PBE gives Al3Sb2P (I-4m2) an atomic volume of 27 Å³/atom.
PBEsol predicts that a two-dimensional crystal of SnO (biaxially strained in plane by -2%) has an ionization potential of 5.6 eV.